Relaxed structures from a DFT study of one Ar atom in amorphous HfAl2O5

They can include metastable forms, forms that only their symmetry keeps from distorting, and reference structures, such as a clean host or a free molecule. Many lattices were held, and may come from another functional. Learned potentials proposed many of the starting structures, and made any amorphous part.

A cell of the film with one added Ar (28 Al, 1 Ar, 14 Hf and 70 O atoms), relaxed in r2SCAN+rVV10:
113
Lattice="10.9359 -0.1394 -0.2525 -0.1407 10.7246 0.3074 -0.2555 0.3071 10.7412" pbc="T T T"
Al 6.685 1.064 -0.033
O 10.521 3.872 0.2
O 2.903 8.75 0.218
O 7.454 10.279 0.167
O 5.809 6.642 0.337
O 8.667 7.791 0.339
O 5.215 9.036 0.328
O 10 10.083 0.392
Hf 8.242 3.925 0.531
Hf 10.714 8.11 0.505
O 8.163 1.85 0.552
Al 4.17 7.556 0.578
Hf 0.889 0.568 0.755
O 5.212 0.828 0.887
Al 3.922 10.15 0.868
Al 8.928 0.241 0.967
O 1.215 6.89 1.371
O 1.882 2.198 1.477
Al 3.368 3.304 1.468
O 2.086 4.596 1.573
O 7.578 5.484 1.738
O 10.484 1.19 1.838
O 4.859 4.663 1.819
Al 8.317 7.081 1.883
O 0.985 9.493 1.926
Al 5.896 6.275 2.231
Hf 0.326 3.396 2.339
O 9.214 3.509 2.303
O 4.34 7.255 2.357
Al 4.758 0.872 2.613
O 9.877 7.187 2.573
O 6.962 7.847 2.643
O 3.446 10.251 2.661
Al 1.881 6.054 2.793
O 4.143 2.495 2.877
O 8.498 10.346 2.89
Al 1.984 9.378 3.327
O 0.439 5.183 3.41
O 6.08 0.315 3.562
Al 5.02 3.977 3.649
O 2.145 7.662 3.68
O 6.597 3.088 3.828
Al 8.336 3.37 3.771
O 3.194 5.288 3.824
Hf 10.231 0.522 3.896
Al 10.098 6.006 3.87
O 5.843 5.73 4.068
O 0.22 2.614 4.231
Hf 7.402 9.241 4.21
Hf 4.001 7.242 4.422
O 8.577 1.735 4.481
O 8.686 4.978 4.46
O 1.145 10.393 4.485
Al 6.802 1.424 4.729
O 8.246 7.496 4.998
O 5.633 8.342 5.017
Al 7.33 6.005 5.106
O 9.257 9.652 5.108
O 4.351 3.629 5.349
Al 2.994 4.706 5.479
O -0.164 6.845 5.586
O 2.436 1.901 5.836
O 3.202 8.714 5.788
Al 0.858 2.655 5.886
Al 9.809 8.186 5.899
O 0.078 0.922 6.098
O 1.371 4.444 6.057
O 6.882 10.409 6.087
O 4.137 0.29 6.249
O 3.392 6.237 6.179
O 6.07 1.929 6.289
Al 4.199 2.099 6.306
Hf 1.889 10.487 6.452
Hf 5.091 9.375 6.694
Al 0.519 5.79 6.838
O 7.119 5.784 6.838
Ar 8.303 3.261 6.888
O 0.386 9.091 6.971
Al 2.967 7.6 7.328
Hf 7.166 0.74 7.619
O 0.275 2.804 7.611
O 10.084 5.173 7.567
O 9.373 7.663 7.552
O 4.753 7.619 7.747
O 9.062 0.73 7.947
Al -0.169 1.044 7.91
O 3.829 2.67 8.002
Al 5.881 6.317 8.009
O 1.429 6.855 7.989
O 1.622 0.628 8.089
O 2.804 9.217 8.147
Al 8.542 6.185 8.154
Al 0.066 8.133 8.489
O 6.166 9.77 8.486
O 5.013 5.057 8.822
Hf 10.22 3.674 8.947
O 6.133 1.873 9.043
O 7.155 7.103 8.951
Hf 2.164 2.478 9.128
Al 5.059 3.314 9.202
O 8.422 4.724 9.324
O 1.268 4.301 9.396
Al 2.031 9.964 9.529
O 0.355 9.414 9.717
O 0.126 1.883 9.779
O -0.308 7.058 9.964
Hf 6.649 8.703 10.2
O 2.558 0.739 10.35
O 3.597 3.465 10.45
O 3.252 6.396 10.472
Hf 1.312 5.97 10.551
O 6.076 3.917 10.684
Al 4.79 5.301 10.693

A cell of the film with one added Ar (28 Al, 1 Ar, 14 Hf and 70 O atoms), relaxed in r2SCAN+rVV10:
113
Lattice="10.9359 -0.1394 -0.2525 -0.1407 10.7246 0.3074 -0.2555 0.3071 10.7412" pbc="T T T"
Al 6.678 1.303 0.043
Al 5.183 4.745 0.022
O 6.445 3.334 0.059
O 10.449 3.611 0.233
O 2.951 8.52 0.248
O 7.378 10.335 0.216
O 8.765 7.813 0.31
O 5.26 8.917 0.312
O 10.034 10.151 0.424
O 5.908 6.408 0.48
O 1.872 2.365 0.642
Al 4.325 7.403 0.594
Hf 0.911 0.62 0.75
Hf 8.411 3.846 0.676
O 8.261 1.772 0.764
Hf 10.726 8.229 0.837
O 5.193 0.79 0.947
Al 3.94 10.033 0.867
Al 8.828 0.107 0.976
O 1.026 6.821 1.103
Al 3.201 3.378 1.23
O 2.065 4.769 1.32
O 7.748 5.471 1.812
Al 8.396 7.07 1.843
O 4.676 4.243 1.879
O 1.073 9.57 2.033
Hf 0.558 3.419 2.293
O 0.03 1.37 2.358
O 9.456 3.508 2.409
Al 6.056 6.277 2.351
O 4.435 7.119 2.368
Al 1.917 6.077 2.642
O 9.939 7.238 2.616
O 7.068 7.875 2.6
Al 4.986 0.568 2.707
O 3.575 10.082 2.729
O 2.645 2.86 2.899
O 8.834 10.206 2.901
Ar 6.868 3.3 3.005
O 0.51 5.24 3.353
Al 2.07 9.371 3.451
Al 4.118 3.55 3.606
O 2.223 7.632 3.556
O 6.352 10.738 3.66
O 3.181 5.302 3.841
O 4.952 1.858 3.885
Al 10.181 6.012 3.929
Hf 10.338 0.426 4
Al 9.241 3.205 4.1
O 5.994 5.849 4.122
Hf 7.538 9.139 4.211
Hf 4.115 7.232 4.426
O 8.465 1.686 4.524
O -0.002 2.798 4.474
O 8.887 4.852 4.626
O 1.151 10.309 4.616
Al 6.689 1.201 4.752
O 8.421 7.321 4.947
O 5.718 8.371 5.071
Al 7.451 5.864 5.156
O 9.302 9.563 5.187
O 4.204 3.647 5.417
Al 2.964 4.829 5.546
O -0.006 6.82 5.637
O 2.424 1.774 5.847
O 3.224 8.71 5.788
Al 9.889 8.054 5.904
Al 0.934 2.669 5.994
O 1.383 4.486 6.115
O 6.909 10.437 6.106
O 0.008 0.997 6.172
O 3.553 6.286 6.198
O 4.21 0.255 6.318
O 6.2 2.003 6.311
Al 4.221 2.051 6.263
Hf 1.898 10.466 6.603
Hf 5.2 9.393 6.785
O 7.159 5.722 6.883
Al 0.561 5.805 6.989
O 0.325 9.096 7.023
Al 3.025 7.612 7.344
Hf 7.43 0.912 7.611
O 10.051 5.195 7.608
O 9.297 7.653 7.593
Al 10.548 1.068 7.726
O 0.556 2.817 7.727
O 4.798 7.64 7.839
O 8.969 2.221 7.874
O 3.767 2.557 7.986
Al 5.901 6.297 8.039
O 1.662 6.681 8.098
O 1.373 0.407 8.218
Al 8.494 6.137 8.152
Al 10.206 9.026 8.195
O 2.804 9.195 8.186
O 9.2 10.454 8.252
O 6.319 9.873 8.495
Hf 10.101 3.614 8.929
O 5.221 4.95 8.869
O 6.198 1.826 9.025
O 7.152 7.133 8.964
Al 5.05 3.206 9.051
Hf 2.063 2.473 9.233
O 1.198 4.395 9.448
O 8.459 4.847 9.472
Al 1.926 9.742 9.6
O 0.003 1.81 9.76
O 0.296 8.866 9.865
Hf 6.711 8.782 10.141
Hf 1.551 6.18 10.204
O 3.707 3.492 10.324
O 2.524 0.511 10.373
O 3.454 6.268 10.426

A cell of the film with one added Ar (28 Al, 1 Ar, 14 Hf and 70 O atoms), relaxed in r2SCAN+rVV10:
113
Lattice="10.9359 -0.1394 -0.2525 -0.1407 10.7246 0.3074 -0.2555 0.3071 10.7412" pbc="T T T"
Al 6.694 1.19 -0.104
O 10.37 3.74 0.203
O 5.886 6.589 0.341
O 8.705 7.812 0.29
O 2.906 8.638 0.318
O 5.231 9.029 0.327
O 10.08 10.14 0.415
O 8.232 1.774 0.582
Hf 8.271 3.835 0.578
Al 4.273 7.529 0.621
Hf 0.969 0.61 0.836
Hf 10.694 8.191 0.82
Al 8.834 0.124 0.875
O 5.275 0.859 0.894
Al 3.955 10.167 0.927
O 1.887 2.39 0.969
O 1.023 6.769 1.101
Al 3.37 3.408 1.344
O 2.127 4.696 1.49
O 7.628 5.41 1.721
O 4.905 4.574 1.755
Al 8.297 7.016 1.792
O 10.85 1.247 2.09
O 0.99 9.525 2.083
Hf 0.366 3.472 2.193
Al 5.926 6.126 2.229
O 9.259 3.431 2.329
O 4.408 7.151 2.368
O 9.864 7.197 2.525
O 6.975 7.758 2.613
Al 4.95 1.073 2.67
Al 1.884 6.053 2.676
O 3.463 10.359 2.688
O 3.806 2.5 2.794
O 8.574 10.318 2.834
O 0.41 5.238 3.309
Al 2.098 9.428 3.438
O 6.119 2.444 3.55
O 2.19 7.652 3.533
Al 4.918 3.789 3.614
O 3.182 5.26 3.839
Al 10.083 6.034 3.89
O 5.928 10.679 3.87
Hf 10.29 0.429 3.978
Al 9.136 3.195 4.023
O 5.921 5.495 4.014
Hf 7.441 9.132 4.144
O -0.062 2.845 4.435
Hf 4.022 7.184 4.423
O 8.528 1.634 4.55
O 8.801 4.857 4.508
O 1.144 10.358 4.6
Al 6.79 1.194 4.665
O 8.427 7.298 4.799
Al 7.375 5.901 5.023
O 9.342 9.486 4.985
O 5.725 8.162 5.056
O 4.341 3.498 5.376
Al 3.055 4.675 5.511
O -0.038 6.779 5.587
O 3.204 8.636 5.74
Al 9.858 8.028 5.829
O 2.367 1.809 5.857
Al 0.863 2.678 5.989
O 7.098 10.228 6.044
O 1.428 4.447 6.083
O -0.041 1.002 6.17
O 3.586 6.178 6.212
O 3.997 0.154 6.285
O 6.01 1.498 6.275
Al 4.142 1.953 6.341
Ar 7.424 3.572 6.572
Hf 5.21 9.428 6.631
Hf 1.799 10.451 6.601
O 7.089 6.033 6.753
Al 0.559 5.762 6.918
O 0.278 9.052 6.951
Al 3.007 7.587 7.312
O 10.035 5.141 7.538
O 9.28 7.621 7.522
Hf 7.461 0.707 7.62
Al 10.553 1.026 7.785
O 0.544 2.805 7.757
O 4.764 7.744 7.782
Al 5.836 6.39 7.947
O 9.007 2.068 8.045
O 3.747 2.559 8.03
Al 8.444 6.151 8.077
O 1.638 6.622 8.064
O 1.286 0.347 8.243
Al 10.229 8.944 8.161
O 2.665 9.125 8.182
O 9.22 10.362 8.249
O 6.245 9.806 8.432
O 5.13 5.019 8.751
O 6.191 1.834 8.92
Hf 10.076 3.602 8.909
O 7.119 7.111 8.942
Al 5.062 3.249 9.076
Hf 2.072 2.519 9.304
O 8.398 4.813 9.351
O 1.174 4.385 9.536
Al 1.906 9.747 9.618
O 0.293 8.739 9.843
O 0.093 1.856 9.867
Hf 6.638 8.712 10.123
Hf 1.518 6.207 10.169
O 2.531 0.607 10.361
O 3.667 3.568 10.355
O 3.403 6.375 10.428
O 6.125 3.734 10.627
Al 4.902 5.208 10.628
O 7.188 10.618 10.771

A cell of the film (28 Al, 14 Hf and 70 O atoms), relaxed in r2SCAN+rVV10:
112
Lattice="10.9359 -0.1394 -0.2525 -0.1407 10.7246 0.3074 -0.2555 0.3071 10.7412" pbc="T T T"
Al 6.658 1.012 -0.011
O 10.392 3.691 0.164
O 2.875 8.742 0.249
O 5.193 9.054 0.226
O 7.459 10.252 0.192
O 5.817 6.658 0.33
O 8.667 7.775 0.319
O 9.984 10.074 0.383
Hf 8.23 3.887 0.531
Hf 10.712 8.087 0.492
O 8.107 1.824 0.592
Al 4.175 7.569 0.557
Hf 0.886 0.547 0.76
O 5.198 0.802 0.916
Al 3.906 10.142 0.873
Al 8.925 0.236 0.986
O 1.206 6.869 1.354
O 1.868 2.184 1.464
Al 3.343 3.299 1.458
O 2.061 4.585 1.555
O 7.578 5.483 1.729
O 10.471 1.166 1.841
O 4.857 4.687 1.817
Al 8.315 7.077 1.868
O 0.954 9.477 1.942
Al 5.902 6.286 2.224
Hf 0.294 3.378 2.31
O 9.194 3.498 2.328
O 4.367 7.301 2.346
Al 4.738 0.872 2.637
O 9.869 7.185 2.571
O 6.978 7.864 2.644
O 3.424 10.249 2.678
Al 1.869 6.05 2.784
O 4.137 2.508 2.86
O 8.481 10.38 2.923
Al 1.958 9.379 3.342
O 0.425 5.166 3.382
O 6.052 0.346 3.618
Al 5.025 3.982 3.628
O 2.147 7.664 3.685
O 6.599 3.096 3.83
Al 8.34 3.38 3.811
O 3.205 5.327 3.807
Hf 10.227 0.524 3.916
Al 10.096 5.989 3.853
O 5.843 5.748 4.062
O 0.262 2.584 4.21
Hf 7.411 9.238 4.219
Hf 4.02 7.284 4.405
O 8.69 4.983 4.471
O 1.121 10.377 4.516
O 8.602 1.778 4.556
Al 6.827 1.455 4.76
O 8.22 7.489 5.024
O 5.65 8.39 5.036
Al 7.327 5.978 5.112
O 9.262 9.633 5.121
O 4.338 3.623 5.325
Al 3.025 4.75 5.461
O -0.164 6.814 5.571
O 2.471 1.826 5.788
O 3.231 8.752 5.808
Al 0.925 2.648 5.855
Al 9.812 8.146 5.889
O 1.401 4.454 5.993
O 0.044 0.938 6.133
O 6.931 10.517 6.115
O 3.476 6.26 6.177
Al 4.201 2.123 6.325
O 6.154 2.071 6.344
O 4.221 0.318 6.383
Hf 1.908 10.453 6.484
Hf 5.173 9.413 6.734
Al 0.471 5.722 6.824
O 7.09 5.7 6.827
O 0.376 9.065 6.967
Al 2.989 7.593 7.329
O 9.997 5 7.461
O 9.399 7.552 7.528
Hf 7.204 0.93 7.623
O 0.507 2.833 7.621
O 4.789 7.666 7.783
Al -0.132 1.155 7.915
O 9.073 1.573 7.956
O 3.813 2.712 7.994
Al 5.876 6.305 7.997
O 1.423 6.791 7.957
O 1.633 0.597 8.083
Al 8.515 6.069 8.092
O 2.76 9.169 8.176
Al 0.074 8.083 8.475
O 6.351 9.833 8.461
O 4.986 5.074 8.823
Hf 10.092 3.515 8.877
O 7.176 7.066 8.922
O 6.077 1.849 9.073
Hf 2.149 2.492 9.136
Al 5.041 3.33 9.211
O 8.357 4.615 9.258
O 1.163 4.248 9.481
Al 2.008 9.951 9.546
O 0.159 1.789 9.748
O 0.329 9.379 9.706
O -0.305 7.014 9.95
Hf 6.662 8.692 10.156
O 2.552 0.723 10.354
O 3.58 3.48 10.45
Hf 1.328 5.952 10.512
O 3.26 6.408 10.458
O 6.056 3.925 10.676
Al 4.795 5.316 10.694

A cell of the film (28 Al, 14 Hf and 70 O atoms), relaxed in r2SCAN+rVV10:
112
Lattice="10.9359 -0.1394 -0.2525 -0.1407 10.7246 0.3074 -0.2555 0.3071 10.7412" pbc="T T T"
Al 6.723 0.976 -0.061
O 10.356 3.696 0.22
O 7.521 10.201 0.209
O 8.735 7.728 0.273
O 2.905 8.676 0.34
O 5.222 9.059 0.27
O 5.907 6.632 0.367
O 10.053 10.118 0.393
O 8.163 1.769 0.602
Hf 8.237 3.828 0.599
Al 4.283 7.566 0.637
Hf 0.92 0.635 0.805
Hf 10.683 8.209 0.804
O 5.277 0.834 0.906
Al 3.94 10.178 0.934
Al 8.951 0.212 1.018
O 1.007 6.772 1.076
O 1.815 2.314 1.369
Al 3.334 3.365 1.396
O 2.103 4.693 1.46
O 4.89 4.617 1.787
O 7.633 5.425 1.761
Al 8.317 7.024 1.819
O 10.541 1.167 1.972
O 0.985 9.57 2.06
Hf 0.298 3.461 2.242
Al 5.944 6.16 2.271
O 9.195 3.43 2.368
O 4.445 7.217 2.394
O 9.872 7.225 2.573
O 6.997 7.774 2.645
Al 4.999 1.052 2.675
Al 1.833 6.071 2.665
O 3.504 10.343 2.711
O 3.919 2.494 2.814
O 8.579 10.237 2.912
O 0.368 5.247 3.312
Al 2.093 9.466 3.399
O 6.244 2.479 3.543
O 2.164 7.698 3.514
Al 5.028 3.785 3.589
O 3.123 5.349 3.808
Al 10.045 6.031 3.939
O 5.986 10.71 3.882
Hf 10.264 0.358 3.973
O 5.954 5.477 4.032
Al 9.134 3.139 4.054
Hf 7.405 9.107 4.191
O -0.027 2.776 4.367
Hf 3.977 7.236 4.42
O 8.581 1.583 4.606
O 8.841 4.764 4.627
O 1.151 10.371 4.586
Al 6.821 1.245 4.712
O 8.412 7.208 4.866
Al 7.398 5.759 5.098
O 5.712 8.165 5.12
O 9.269 9.465 5.098
O 4.335 3.549 5.311
Al 3.04 4.707 5.445
O -0.022 6.772 5.617
O 3.189 8.681 5.789
O 2.433 1.807 5.877
Al 0.901 2.653 5.937
Al 9.867 8.003 5.874
O 1.428 4.435 6.043
O 0.014 0.984 6.139
O 6.975 10.348 6.11
O 3.531 6.204 6.185
O 4.177 0.24 6.267
O 6.2 1.89 6.312
Al 4.247 2.045 6.327
Hf 1.879 10.457 6.581
Hf 5.207 9.379 6.732
O 7.109 5.66 6.827
Al 0.592 5.744 6.936
O 0.304 9.075 6.979
Al 3.009 7.569 7.352
Hf 7.439 0.831 7.602
O 10.081 5.159 7.592
O 9.276 7.614 7.554
Al 10.558 1.051 7.709
O 0.54 2.816 7.698
O 4.773 7.652 7.808
O 8.987 2.16 7.911
O 3.823 2.581 8.017
Al 5.844 6.274 7.956
Al 8.459 6.093 8.094
O 1.659 6.596 8.114
O 1.378 0.42 8.212
Al 10.206 8.975 8.168
O 2.743 9.161 8.194
O 9.23 10.422 8.228
O 6.278 9.846 8.483
O 5.032 5.004 8.808
Hf 10.074 3.593 8.913
O 7.115 7.086 8.887
O 6.193 1.801 9.023
Hf 2.109 2.452 9.15
Al 5.072 3.236 9.194
O 8.406 4.787 9.379
O 1.204 4.286 9.552
Al 1.914 9.765 9.618
O 0.095 1.863 9.83
O 0.298 8.84 9.84
Hf 6.665 8.701 10.131
Hf 1.537 6.1 10.227
O 2.506 0.654 10.385
O 3.594 3.43 10.411
O 3.41 6.396 10.481
O 6.096 3.853 10.662
Al 4.915 5.273 10.677

A cell of the film with one added Ar (28 Al, 1 Ar, 14 Hf and 70 O atoms), relaxed in r2SCAN+rVV10:
113
Lattice="10.6188 0.1594 -0.0036 0.1585 11.3097 0.2299 -0.0048 0.2298 10.8991" pbc="T T T"
Ar 7.002 3.873 0.258
O 4.119 7.623 0.509
Al 9.004 1.408 0.597
O 5.126 1.699 0.695
O 2.554 3.296 0.675
O 8.486 6.059 0.665
Al 2.278 7.641 0.839
O 6.859 8.398 0.786
O 1.618 6.008 0.898
O 0.823 8.752 0.897
Al 7.951 9.856 1.034
O 4.693 5.016 1.096
O 1.747 0.094 1.153
Al 4.241 3.193 1.198
Hf 5.108 9.133 1.511
Al 0.385 10.249 1.718
O 6.481 10.662 1.77
O 10.251 1.697 1.868
Al 6.171 1.045 2.011
O 7.798 1.681 1.965
O 10.558 4.515 2.172
O 9.293 9.914 2.244
Hf 1.299 2.844 2.367
Hf 8.809 5.493 2.434
O 2.547 7.512 2.619
O 4.99 3.364 2.841
Al 5.213 5.098 2.816
O 2.956 1.679 2.933
O 4.001 10.364 2.889
O 6.837 5.755 2.985
O 9.895 7.06 3.025
Hf 1.196 5.889 3.084
Al 2.522 11.274 3.126
O 2.349 4.299 3.207
O 1.066 10.187 3.367
O 5.135 8.284 3.454
Hf 9.127 1.923 3.622
Al 9.319 8.685 3.587
O 5.533 1.018 3.663
O 8.522 3.836 3.785
Al 4.253 2.25 3.985
O 7.689 8.422 4.032
O 0.547 2.112 4.127
Al 3.457 7.317 4.115
O 4.624 5.974 4.208
O 8.144 0.357 4.417
Al 4.583 9.732 4.419
Hf 6.498 7.043 4.599
O 1.99 6.604 4.808
Al 6.499 0.374 4.964
O 0.162 4.976 5.06
O 10.2 8.943 5.07
O 2.437 11.274 5.057
Al 0.999 9.954 5.17
O 3.475 8.703 5.253
Al 1.123 1.18 5.494
O 4.372 2.585 5.648
O 5.769 10.231 5.6
Hf 9.104 4.326 5.709
O 7.824 5.955 5.75
O 9.134 2.295 5.771
O 10.64 11.43 5.958
Al 1.332 5.842 6.239
Al 8.785 0.541 6.273
O 6.767 1.233 6.446
O 5.88 7.497 6.532
O 1.359 9.089 6.736
O 8.327 10.114 6.813
Al 2.989 8.49 6.937
O 1.629 1.899 6.985
O 7.357 3.901 7.088
Hf 9.927 8.728 7.103
Hf 5.58 2.715 7.186
O 2.123 4.462 7.213
O 10.572 6.716 7.206
O 2.811 6.804 7.211
Hf 6.493 9.34 7.39
O 10.047 3.961 7.617
O 5.06 4.763 7.64
Hf 6.822 5.935 7.65
Al 3.449 5.39 7.932
O 7.926 7.955 8.036
O 4.171 9.285 8.015
O 9.012 0.9 8.099
Al 2.624 1.194 8.232
Al 1.082 3.367 8.155
O 4.343 1.428 8.392
Hf 8.518 2.794 8.505
Al 10.13 5.828 8.733
O 10.402 9.86 8.724
O 8.376 5.556 8.895
O 6.606 2.28 9.012
O 6.579 10.468 9.005
O 1.65 2.172 9.416
O 2.315 11.076 9.366
O 0.801 4.689 9.466
O 6.069 6.726 9.57
Al 3.372 9.652 9.555
Al 9.245 10.951 9.613
O 3.429 5.512 9.709
O 10.092 7.332 9.682
Hf 5.727 0.654 9.857
O 2.147 8.409 9.904
Al 0.313 8.649 10.095
Hf 8.002 7.523 10.167
O 9.263 2.826 10.262
Al 1.322 0.735 10.412
O 7.829 0.401 10.637
Al 4.703 6.376 10.619
O 8.93 9.394 10.566
Al 2 4.981 10.677
O 4.48 10.442 10.74
O 10.432 11.604 10.931

A cell of the film with one added Ar (28 Al, 1 Ar, 14 Hf and 70 O atoms), relaxed in r2SCAN+rVV10:
113
Lattice="10.6188 0.1594 -0.0036 0.1585 11.3097 0.2299 -0.0048 0.2298 10.8991" pbc="T T T"
Al 8.984 1.443 0.602
O 2.614 3.304 0.638
O 8.106 5.755 0.586
O 4.135 7.551 0.572
O 5.172 1.742 0.668
Al 2.279 7.671 0.842
O 6.886 8.351 0.821
O 1.591 6.055 0.893
O 0.819 8.791 0.897
O 4.933 4.919 1.028
Al 7.959 9.837 0.97
O 1.76 0.144 1.139
Al 4.298 3.198 1.169
Hf 5.097 9.105 1.489
O 6.428 10.708 1.492
Al 0.356 10.302 1.698
Al 6.21 1.03 1.943
O 10.235 1.626 1.888
O 7.79 1.739 1.955
O 10.527 4.481 2.101
O 9.252 9.929 2.23
Hf 1.287 2.824 2.295
Hf 8.756 5.395 2.326
O 2.501 7.564 2.622
Al 5.282 5.073 2.793
O 3.955 10.307 2.849
O 2.941 1.685 2.934
O 4.987 3.341 2.872
O 9.789 7.032 2.889
O 2.296 4.384 2.972
O 6.877 5.727 3.068
Hf 1.138 5.933 3.05
Al 2.516 11.271 3.108
O 1.045 10.22 3.333
O 5.233 8.348 3.438
O 5.498 0.793 3.499
Al 9.302 8.662 3.543
Hf 9.12 1.919 3.658
O 8.541 3.835 3.802
Al 4.335 2.084 3.91
O 0.558 2.19 4.107
O 4.621 6.029 4.102
Al 3.439 7.357 4.088
O 7.714 8.454 4.133
Al 4.68 9.801 4.392
O 7.952 0.546 4.512
Hf 6.509 7.062 4.604
O 1.996 6.596 4.795
O 10.236 8.906 5.003
O 2.393 11.318 5.041
Al 6.285 0.66 5.145
O 0.159 5.038 5.111
Al 0.98 9.985 5.121
O 3.529 8.75 5.199
Ar 3.177 3.81 5.252
Al 1.062 1.217 5.482
O 4.976 1.962 5.539
Hf 9.112 4.344 5.729
O 5.746 10.348 5.685
O 9.21 2.333 5.813
O 7.807 5.945 5.782
O 10.567 11.453 5.863
Al 8.725 0.579 6.31
Al 1.312 5.935 6.286
O 5.879 7.522 6.528
O 6.959 1.18 6.741
O 1.369 9.126 6.678
O 8.368 10.115 6.842
Al 3.013 8.543 6.871
O 1.657 1.942 6.96
O 7.354 3.888 7.135
Hf 9.927 8.756 7.056
O 2.848 6.85 7.175
Hf 5.66 2.675 7.33
O 10.578 6.774 7.304
O 2.027 4.584 7.383
Hf 6.511 9.366 7.388
O 5.004 4.719 7.604
Hf 6.807 5.946 7.647
O 10.023 3.999 7.679
Al 3.439 5.456 7.986
O 4.158 9.311 7.988
O 9.162 0.923 8.144
O 7.935 7.952 8.053
Al 2.62 1.201 8.219
Al 1.046 3.39 8.233
O 4.34 1.424 8.429
Hf 8.516 2.779 8.556
O 10.431 9.783 8.727
Al 10.109 5.801 8.792
O 8.345 5.573 8.885
O 6.593 2.311 9.124
O 6.577 10.424 9.052
O 2.288 11.072 9.32
O 1.635 2.159 9.414
O 6.032 6.748 9.509
Al 3.335 9.65 9.509
O 0.748 4.653 9.578
Al 9.308 10.934 9.604
O 3.427 5.552 9.75
Hf 5.747 0.59 9.931
O 10.062 7.228 9.87
O 2.148 8.392 9.919
Al 0.285 8.59 10.127
Hf 7.982 7.446 10.183
O 9.159 2.937 10.343
Al 1.337 0.714 10.393
O 8.938 9.364 10.543
O 7.892 0.413 10.596
Al 4.756 6.35 10.632
Al 1.997 5.003 10.712
O 4.429 10.397 10.716
O 10.453 11.612 10.922

A cell of the film with one added Ar (28 Al, 1 Ar, 14 Hf and 70 O atoms), relaxed in r2SCAN+rVV10:
113
Lattice="10.6188 0.1594 -0.0036 0.1585 11.3097 0.2299 -0.0048 0.2298 10.8991" pbc="T T T"
O 8.389 5.711 0.525
Al 8.782 1.38 0.647
O 5.134 1.486 0.699
O 2.652 3.347 0.681
O 5.402 4.314 0.691
O 6.798 8.273 0.717
O 0.758 8.941 0.72
O 1.578 6.042 0.936
O 1.628 0.4 1.141
Al 2.007 7.731 1.095
Al 7.792 9.768 1.102
Al 4.354 3.008 1.152
O 4.778 6.661 1.268
Hf 4.966 8.844 1.469
Al 0.179 10.528 1.718
O 10.049 1.258 1.93
Al 6.103 0.821 2.043
O 7.621 1.718 2.008
O 6.41 10.396 2.029
O 10.573 4.36 2.107
O 9.227 9.821 2.187
Hf 1.303 2.7 2.268
Hf 8.821 5.361 2.336
Al 5.27 5.248 2.446
O 4.807 3.537 2.812
O 2.428 7.517 2.762
O 3.894 10.255 2.803
O 2.959 1.643 2.939
O 6.924 5.739 2.921
O 9.9 6.968 2.891
Al 2.499 11.259 3.072
Hf 1.186 5.748 3.222
O 1.023 10.188 3.247
O 2.249 4.131 3.262
O 5.12 8.279 3.479
Al 9.305 8.58 3.494
Hf 9.025 1.886 3.612
O 5.411 1.09 3.652
O 8.546 3.844 3.764
O 0.495 2.063 4.034
Al 4.178 2.416 3.96
O 7.692 8.361 3.994
O 4.687 5.948 4.053
Al 3.513 7.277 4.15
O 8.009 0.387 4.427
Al 4.562 9.739 4.363
Hf 6.5 6.968 4.521
O 2.138 6.46 4.9
Al 6.364 0.483 4.964
O 10.197 8.888 4.959
Al 0.907 9.988 5.048
O 2.359 11.229 4.992
O 0.164 5.043 5.071
O 3.481 8.702 5.265
Al 1.092 1.176 5.434
O 4.356 2.641 5.644
O 5.737 10.268 5.574
O 9.099 2.305 5.681
Hf 9.107 4.3 5.692
O 7.886 5.963 5.703
O 10.562 11.459 5.886
Al 8.725 0.652 6.286
Al 1.329 5.851 6.286
O 6.704 1.262 6.471
O 5.966 7.545 6.5
O 1.246 9.14 6.652
O 8.406 10.134 6.696
O 1.676 1.87 6.924
Al 2.898 8.687 6.925
O 7.362 3.912 7.023
Hf 9.952 8.742 7.019
Hf 5.549 2.794 7.173
O 2.182 4.555 7.236
Hf 6.685 9.412 7.249
O 10.639 6.774 7.275
O 2.836 7.021 7.422
O 10.116 3.852 7.538
O 5.058 4.872 7.541
Hf 6.892 5.922 7.565
Al 3.484 5.527 7.972
O 3.66 9.846 7.989
O 8.898 1.103 8.115
Al 1.141 3.377 8.085
O 7.964 7.932 8.063
Al 2.58 1.095 8.217
O 4.296 1.478 8.382
Hf 8.501 3.069 8.682
O 10.188 9.906 8.687
O 8.545 5.437 8.768
Al 10.236 5.927 8.807
O 6.928 10.663 8.855
O 6.566 2.517 9.058
Ar 5.228 8.335 9.192
O 1.59 2.198 9.35
O 0.87 4.729 9.463
Al 8.816 11.006 9.466
O 6.322 6.233 9.579
O 2.167 11.115 9.556
Hf 5.739 0.787 9.775
O 3.501 5.575 9.767
O 10.094 7.365 9.834
Al 3.421 9.938 9.76
Hf 7.96 7.35 10.207
Al 10.402 9.033 10.205
Al 1.092 0.86 10.385
O 9.114 2.934 10.494
O 8.716 9.41 10.548
Al 2.058 5.027 10.716
Al 5.002 5.919 10.679
O 4.764 10.584 10.702
O 7.627 0.396 10.751
O 10.236 11.635 10.845
O 3.254 8.694 11.023
